Calculated properties

r²SCAN+rVV10 run on Sr8AuN4 (01-12) surface (space group R-3m), terminated by 2 Sr over 2 N finished: electron work function = 2.35 eV
r2SCAN run on YCoC (101) surface (space group P42/mmc), terminated by Y over CoC2 finished: electron work function = 2.66 eV
r2SCAN run on Sr3Zn2In4 (space group C2/m), (001) surface, ending in In over Zn finished: electron work function = 2.91 eV
r²SCAN+rVV10 run on AgTe2Se (112) surface (space group I4mm), terminated by TeSe over AgTe finished: electron work function = 4.81 eV
r2SCAN run on Co2MnAl (space group Fm-3m), (111) surface, ending in half a plane of Mn over Co finished: electron work function = 4.14 eV
r2SCAN run on V2FeGe (space group Ama2), (001) surface, ending in V over Ge finished: electron work function = 3.86 eV
r2SCAN run on Ca2NiSn6 (100) surface (space group Amm2), terminated by NiSn4 over Ca2Sn2 finished: electron work function = 4.48 eV
r2SCAN run on CaCu5-type SrCu5 (10-10) surface (space group P6/mmm), terminated by SrCu over Cu finished: electron work function = 2.77 eV
r2SCAN run on PdAuSe4 (space group P2/m), (001) surface, ending in Se over Pd finished: electron work function = 5.21 eV
r2SCAN run on ScCu4Sn (space group F-43m), (110) surface, ending in half a plane of Cu over ScCu2Sn finished: electron work function = 4.24 eV
r2SCAN run on Mg5Pd2 (space group P63/mmc), (10-11) surface, ending in Mg over Mg and 2 Pd finished: electron work function = 3.60 eV
r2SCAN run on SrPdSnGe2 (100) surface (space group I4mm), terminated by SrPdSnGe2 over SrPdSnGe2 finished: electron work function = 3.81 eV